We ran r2SCAN on In2Ga5P6Sb (R3m, no. 160) and found that its calculated density is 4.578 g/cm^3, its average nearest-neighbor distance is 2.397 Å, its unit-cell parameter a is 4.014 Å, its unit-cell parameter c is 69.08 Å and its mean P-site bond distance (CN = 4) is 2.439 Å.
When CsLiS (P63/mmc, no. 194) is calculated with PBEsol, the bulk modulus K is 27 GPa.